First-principles data

wurtzite AlN(0001) film sandwiched between two W(110) electrodes under short-circuit boundary conditions, 8 cation planes thick, bcc W strained to fit the film, abrupt single-domain model, polarized from bottom to top, with one N vacancy in the outermost layer at the top interface, one per 42 Å², neutral cell by LDA on r2SCAN+rVV10 geometries (remark: not checked against measurements) → vacancy formation energy (relative to N2 at 0 K, uncorrected) 3.88 eV
reaction Ru(C6H6)(chd)* + O* → Ru(chd)* + cyclo[CH(O)CHCHCHCHCH]* on Ru(10-11), chd: 1,3-cyclohexadiene by harmonic transition-state theory on r2SCAN+rVV10//rev-vdW-DF2 (remark: the same calculation in rev-vdW-DF2 missed its lab check on barriers; only an estimate, as no saddle converged) → log10 of the forward rate constant in s⁻¹ (200 °C, per site at unit coverages) 3.0, log10 of the forward rate constant in s⁻¹ (300 °C, per site at unit coverages) 4.7, log10 of the forward rate constant in s⁻¹ (400 °C, per site at unit coverages) 6.0
lattice diffusion of Nb in Mo by GGA-PBEsol (remark: the same calculation in r2SCAN missed its lab check) → migration barrier of the pair of substitutional Nb and a vacancy on Mo sites 1.29 eV
amorphous In-Zn oxide (In:Zn = 5:1), O atom (bonded to 3 In; to 4 In without the defect; 3.26 Å from the defect) at an O vacancy with one H 3.7 Å away (charge -1; as H on metal; the missing O was bonded to 3 In; the metals nearest to the vacant site are In at 1.9 Å, In at 2.0 Å, In at 2.4 Å, In at 2.7 Å and Zn at 4.0 Å) by LAK on r2SCAN geometries (remark: such values missed their lab check; a learned potential made the glass; the structure isn't a minimum in HSE06; it may ionize in a larger cell; metals trap two of the electrons, and in HSE06 such forms are almost never as stable as charge +1; the sign means little, as η is near 1) → quadrupole coupling C_Q of ¹⁷O -4.31 MHz
monoclinic (P21/c) ZrO2 with Ga on 3.12% of the cation sites and V on 3.12% of the cation sites, stress-free, one quasi-random Zr30GaVO64 cell by HSE06 on r2SCAN+rVV10 geometries (remark: not checked against measurements) → energy relative to the polar Pca21 phase -57.4 meV per formula unit
amorphous In-Ga oxide (In:Ga = 3:1), O atom (neighbours In at 2.13 Å (which has 6 O), In at 2.14 Å (5 O), In at 2.19 Å (6 O), In at 2.20 Å (7 O)), defect-free, quenched sample 7, 1 eV broadening, energy scale calibrated to ZnO's measured peak by r2SCAN with half a core hole (remark: not checked against measurements; a learned potential made the glass) → peak cross-section of the O K-edge absorption (1st of 3 peaks) 1.27 Mb, peak cross-section of the O K-edge absorption (2nd of 3 peaks) 0.91 Mb, peak cross-section of the O K-edge absorption (3rd of 3 peaks) 0.81 Mb
individual niobium atom on a bare (0001)-oriented alpha-Al2O3 substrate, without surface reaction by HSE06+D3(BJ)//r2SCAN+rVV10 (remark: the same calculation in r2SCAN+rVV10 missed its lab check) → binding energy against the free atom (positive if bound) 3.20 eV
adsorbed Cu(acac)2 → adsorbed Cu(CH3C(O)CHC(CH2)O)(acac) + adsorbed H on Al-terminated θ-CuAl2(001) pre-covered by CH3CH(CH2)CH3 at 1.6 nm⁻², 1.83 nm² cell, acac: acetylacetonate by rev-vdW-DF2 (remark: this method missed its lab check on clean surfaces' barriers; the surface itself rearranges; counts from the reactant's rearranged layer; the clean surface was searched harder than the layer; the clean surface's value is doubtful) → energy of the transition state less that on the clean surface, both relative to the gas -0.42 eV
4H-SiC, defect pair of a substitutional phosphorus impurity at the silicon site and a substitutional magnesium impurity at the silicon site, 4H polytype, charge 0, spin 1/2, on the quasi-cubic site of Si and the quasi-cubic site of Si, about C1 symmetry, nucleus: Si with 4 C at 1.85 to 1.91 Å, 1.85 Å from the atom with the most spin by r2SCAN on HSE06 geometries (remark: the isotropic part lacks core polarization) → isotropic ²⁹Si hyperfine coupling a 27.3 MHz, axial ²⁹Si hyperfine coupling b (A∥ = a + 2b) 0.69 MHz
amorphous InGaZnO4 capped with amorphous SiO2, O atom (bonded to 1 H at 1.02 Å, 1 Si at 1.67 Å and 1 In at 2.20 Å; bonded to the added H; 1.7 Å into the amorphous SiO2 from the interface) at an O vacancy with added H (charge +1; 1.3 Å into the amorphous SiO2 from the interface) in a stack by PBEsol ΔSCF on HSE06 geometries (remark: atoms' shifts narrowly missed their lab check; one small model of the interface; includes a wider rearrangement of the stack; atoms move off their sites; the passivant doesn't stay bonded at the defect; a lower structure may be missing; includes this model's interface dipole) → core-level O 1s binding-energy shift (relative to the mean line inside the amorphous InGaZnO4 without the defect) 2.26 eV, initial-state part of the O 1s shift (relative to the mean line inside the amorphous InGaZnO4 without the defect) 0.90 eV, final-state (screening) part of the O 1s shift (relative to the mean line inside the amorphous InGaZnO4 without the defect) 1.36 eV
Ge(001)-(2×1):H surface, apart from the reacting sites, reaction GeCl3* + H* → GeCl2* + HCl(g) (elimination from an adsorbed fragment; the group's Cl leaves with the other site's H) at neighbouring atoms of two dimers in one row (Ge-GeCl3 and Ge-H), cell cross-section 2.56 nm² parallel to the surface by HSE06-D3(BJ)//r2SCAN+rVV10 (remark: not checked against measurements; the path's product lies well above the lowest) → reaction energy (to the separated products) 2.37 eV, reaction energy (to the adsorbed products, before desorption) 2.06 eV, desorption energy of the gaseous product 0.30 eV
polar o-Hf0.5Zr0.5O2 with 3.12% of the cations replaced by Sr and 1.56% of the O sites left vacant as compensation, coherent with the (001) plane of the polar phase at +3% biaxial strain, in its own most stable orientation, one SQS supercell (Zr16Hf15SrO63) by r2SCAN+rVV10 → effective coordination number of Sr 6.3, mean bond length of Sr 2.464 Å, effective coordination number of Hf 6.4, mean bond length of Hf 2.134 Å, effective coordination number of Zr 6.4, mean bond length of Zr 2.150 Å
cubic Y2O3, substitutional aluminum impurity at the yttrium site, charge +1, C1 but nearly C2 symmetry, atom: the defect's Al, with 4 O as neighbours by r2SCAN meta-GGA → on-site force constant (stiffest axis, with all other atoms held) 19.0 eV/Å², on-site force constant (middle axis, with all other atoms held) 16.3 eV/Å², on-site force constant (softest axis, with all other atoms held) 15.5 eV/Å²
TiSi2 (Cmcm), substitutional lithium impurity at the titanium site, rich limits from the elemental reference phases or the onset of spontaneous vacancy formation, neglecting secondary compound phases by PBEsol on r2SCAN geometries (remark: not checked against measurements) → solution energy (Ti-rich, Li from bulk Li) 2.27 eV, solution energy (Si-rich, Li from bulk Li) 0.26 eV
H atom in an interstitial position near the boundary between orthorhombic HfO2(100) and amorphous SiO2, 1.9 Å from interface 1 in a-SiO2, bonded to 1 O for q = +1 and to 1 Si for q = -1 by HSE06 hybrid DFT (remark: one site in one model; its depth differs with its charge) → net spin moment (charge state -1) 0.00 μB, length of the H atom's shortest bond, to Si (charge state -1) 1.480 Å, intrinsic atomic orbital (IAO) charge of the H atom (charge state -1) -0.16 e
GaAs(110) with one OH adsorbed at each top-layer Ga site and one H at each top-layer As site, C atom (in C6H18HfN3; bonded to 3 H and N; one of 6 alike) of the adsorbed product of the step O-H* + Hf(NMe2)4 → O-Hf(NMe2)3* + HNMe2, adsorbate coverage of 0.74 per nm² by HSE06 ΔSCF on r2SCAN+rVV10 geometries (remark: not checked against measurements; the surface is metastable, as it has a lower form; the product may have lower forms) → core-level C 1s binding-energy shift (relative to C bonded to 3 H and N in gaseous Hf(NMe2)4, a mean over 8 such atoms) -0.81 eV